{"formula": "ilmenite-type MgSnO3", "sg": "R-3", "case": "start: r²SCAN", "xc": "GW (G₀W₀@r2SCAN)", "calculated band gap [eV]": 5.45, "expt.": "MgSnO3 (phase not stated): optical gap = 3.38 eV (film, direct allowed, spray-deposited from 1:1 Mg:Sn solution, annealed at 500 C, Tauc plot)"}
{"formula": "Ho3Co4Ga4", "sg": "Immm", "xc": "revTPSS", "remark": "4f levels left out", "calculated band gap [eV]": 0.00}
{"formula": "AuZn₄", "sg": "I4/m", "xc": "r2SCAN", "calculated band gap [eV]": 0.00}
{"formula": "AlIrLi₂", "sg": "F-43m", "xc": "r2SCAN", "calculated band gap [eV]": 0.00}
{"formula": "Lu₂MgTe₄", "sg": "P2/m", "xc": "HSE06", "calculated band gap [eV]": 1.11}
{"formula": "Ca₁₅O₄₈Ti₁₆", "sg": "Pm", "case": "spin-paired calculation", "xc": "r2SCAN", "calculated band gap [eV]": 0.00}
{"formula": "AgInTm₂", "sg": "P4/mmm", "xc": "r2SCAN", "remark": "4f levels left out", "calculated band gap [eV]": 0.00}
{"formula": "GaGeTe", "sg": "R-3m", "xc": "HSE06", "calculated band gap [eV]": 0.67}
{"formula": "Hf₃O₁₂Sc₄", "sg": "P-1", "xc": "HSE06", "calculated band gap [eV]": 5.99}
{"formula": "O₃SnTl₂", "sg": "Pnma", "xc": "DD-RSH-CAM with spin-orbit coupling", "calculated band gap [eV]": 1.90}
{"formula": "Er₂HgS₄", "sg": "Fd-3m", "xc": "r2SCAN+rVV10", "remark": "4f levels left out", "calculated band gap [eV]": 0.66}
{"formula": "DyP₃Pd₄", "sg": "P4/mmm", "xc": "r2SCAN", "remark": "4f levels left out", "calculated band gap [eV]": 0.00}
{"formula": "Gd₂PbRh₂", "sg": "Immm", "xc": "r2SCAN+rVV10", "calculated band gap [eV]": 0.00}
{"formula": "BNb₅₄", "sg": "P4/mmm", "case": "spin-paired calculation", "xc": "r2SCAN", "calculated band gap [eV]": 0.00}
{"formula": "HfNa₂O₃", "sg": "C2/m", "xc": "G0W0 with spin-orbit coupling", "calculated band gap [eV]": 7.32}
{"formula": "LuNi₅", "sg": "P6/mmm", "xc": "r2SCAN", "calculated band gap [eV]": 0.00}